DFT results

| crystal | system | functional | remark | result |
|---|---|---|---|---|
| single Pb atom on freestanding pristine graphene | at the transition state for passing through | r2SCAN+rVV10 | - | vertical distance from the sheet midplane 0.08 Å; Bader effective charge of Pb, positive for electron loss 1.27 e; Hirshfeld moment on Pb 0.17 Bohr magnetons; spin moment of the whole cell (N↑ − N↓) 2 Bohr magnetons; shortest Pb-C distance 2.05 Å; E_def(sheet) 14.57 eV |
| isolated Sr atom on substrate-free 1T-SnS2 single layer with a cross-layer S vacancy pair on nearest-neighbour top and bottom sites | where it lands | r2SCAN+rVV10 | this method missed its lab check | vertical distance from the sheet midplane 3.39 Å |
| isolated Cr atom on substrate-free 1T-ZrS2 single layer with a cross-layer S vacancy pair on nearest-neighbour top and bottom sites | at the transition state for passing through | r2SCAN+rVV10 | - | vertical distance from the sheet midplane 0.27 Å; Bader effective charge of Cr, positive for electron loss 0.51 e; shortest Cr-S distance 2.39 Å; shortest Cr-Zr distance 2.72 Å; E_def(sheet) 0.69 eV |
| single Ir atom on freestanding pristine monolayer 1T-HfSe2 | at the transition state for passing through | r2SCAN+rVV10 | - | vertical distance from the sheet midplane 0.00 Å; Bader effective charge of Ir, positive for electron loss -0.65 e; Hirshfeld moment on Ir 0.38 Bohr magnetons; spin moment of the whole cell (N↑ − N↓) 1 Bohr magnetons; shortest Ir-Se distance 2.33 Å; shortest Ir-Hf distance 2.48 Å |
| one Cr atom on free-standing monolayer graphene with a single C vacancy at 4% biaxial stretching | at the transition state for passing through | r2SCAN+rVV10 | - | vertical distance from the sheet midplane 0.00 Å; Bader effective charge of Cr, positive for electron loss 1.19 e; Hirshfeld moment on Cr 2.51 Bohr magnetons; spin moment of the whole cell (N↑ − N↓) 2 Bohr magnetons; shortest Cr-C distance 1.79 Å; E_def(sheet) 0.57 eV |
| single Ru adatom on free-standing pristine graphene under 2% biaxial tensile strain | at the transition state for passing through | r2SCAN+rVV10 | the saddle is unconfirmed | vertical distance from the sheet midplane 0.15 Å; Bader effective charge of Ru, positive for electron loss 0.88 e; Hirshfeld moment on Ru 0.24 Bohr magnetons; spin moment of the whole cell (N↑ − N↓) 0 Bohr magnetons; shortest Ru-C distance 1.91 Å; E_def(sheet) 13.42 eV |
| one W atom on unsupported monolayer h-BN with a di-vacancy defect | at the transition state for passing through | r2SCAN+rVV10 | - | vertical distance from the sheet midplane 0.00 Å; Bader effective charge of W, positive for electron loss 1.30 e; Hirshfeld moment on W 0.09 Bohr magnetons; spin moment of the whole cell (N↑ − N↓) 0 Bohr magnetons; shortest W-N distance 1.91 Å; shortest W-B distance 2.18 Å |
| one Ti atom on free-standing pristine monolayer 1H-WSe2, at 6% biaxial tension | where it lands | r2SCAN+rVV10 | this method missed its lab check | vertical distance from the sheet midplane 2.99 Å |